Simulation summary

Task: estimate the TASK result for an O dangling bond (backed by one Si) with added F near the interface of SiO2 on Si(001) (at a depth of 4.0 Å in amorphous SiO2 from interface 1) (remark: one site in one model; a lower structure may be missing; the passivant doesn't stay bonded at the defect; the defect moves or rebonds away from this site; the same calculation in HSE06 missed its lab check).
Answer: (-1/-2) charge transition level above the Si VBM 0.39 eV